| compound | space group | theory | remark | result |
|---|---|---|---|---|
| Th2N2Se | P63/mmc | HSE06 hybrid DFT | - | formation energy -2.08 eV per atom |
| weissbergite (TlSbS2) | P-1 | HSE06+D3 | - | magnetic moment 0.00 μB per atom |
| rhombohedral BaTiO3 | R3m | r2SCAN with independent particles and HSE06's gap, where absorption reaches 1 per μm | by direct transitions alone, 0.37 eV above the indirect gap | photon energy at which absorption reaches 1 per μm 4.33 eV |
| IrCoBaGe2 | No. 119 | DFT (PBEsol) | - | density 8.97 g/cm³; states at Fermi level 0.28 per eV per atom |